1. ZrAl2SrO6 (Imm2, No. 44): MACE-MPA-0 (machine-learned potential) (remark: without LO-TO splitting) highest phonon wavenumber at q = 0 (without LO–TO splitting) 747 1/cm
2. FeNi (R-3m, No. 166): GGA-PBEsol net magnetization 1.57 Bohr magnetons per atom [lab value: Fe0.5Ni0.5 (alloy, Fm-3m): saturation moment per atom 1.56 μB (single crystal, 300 K, disordered, volume magnetization)]
3. Al7ScN8 (Cm, No. 8), under +1.5% shear between [100] and [001]: PET-OMat-S (machine-learned potential) E_strained − E_unstrained 0.767 meV atom⁻¹, stress in shear 1.508 GPa
4. Sn3Ag2Au3Pd4 (P-3m1, No. 164), biaxially strained by -2.4% in the (11-20) plane: PET-OMat-S (machine-learned potential) V/N 17.8 Å³/atom
5. ZrTiH2 (Pm), -0.75% biaxial strain in the (001) plane: GGA-PBEsol computed E_gap 0.00 eV
6. beryllium (P6_3/mmc, No. 194), under biaxial strain of +1.6% in the (0001) plane, other dimensions fixed: AM05 density of states within about 0.2 eV of the Fermi energy 0.068 states/eV per atom, E_strained − E_unstrained 4.524 meV atom⁻¹, direction-averaged in-plane stress σip (positive for tension) 5.729 GPa
7. PbZrO3 (Amm2), -0.5% biaxial strain in the (010) plane: DFT-LDA computed E_gap 2.58 eV
8. FeZnTe2 (Pmmm, No. 47): GGA-PBEsol density of states within about 0.4 eV of the Fermi energy 0.912 states/eV per atom, max. atomic spin moment ms 2.855 Bohr magnetons
9. BiGaInI (P6_3mc, No. 186): PBE+D3(BJ) calculated density 6.014 g/cm3, mean nearest-neighbour distance 2.832 Å, lattice parameter along the a axis 5.076 Å, cell parameter along the c axis 12.88 Å, mean distance between the iodine site and the 3 closest atoms 2.931 Å
10. Mn2YGeC (Cmcm, No. 63), ferromagnetic (100) planes stacked antiferromagnetically: GGA-PBE net magnetization 0.00 Bohr magnetons per atom
11. Ge4PbC3 (P3m1, No. 156): GFN1-xTB (tight binding) bulk modulus 102 GPa
12. SnSi5 (P-3m1, No. 164), cell parameters taken from GeSi5: GGA-PBEsol (remark: without LO-TO splitting) highest phonon wavenumber at q = 0 (without LO–TO splitting) 519 1/cm
13. ZnCdTe2 (Pmn2_1, No. 31), under biaxial strain of +2% in the (001) plane, other dimensions fixed: r2SCAN meta-GGA mean nearest-neighbour distance 2.726 Å, distance from zinc to the closest atom in its first coordination shell 2.679 Å, maximum first-shell Zn–neighbour separation r_max 2.730 Å
14. Y4PTe3 (Pm-3m, No. 221): r²SCAN+rVV10 computed E_gap 0.00 eV
15. Cu3Fe5 (I4/mmm, No. 139): EAM (force field) bulk modulus 120 GPa
16. barium stannate (Cmmm, No. 65), cell parameters taken from PbSnO3: GGA-PBEsol mean nearest-neighbour distance 2.213 Å, mean distance between the barium site and the 5 closest atoms 2.890 Å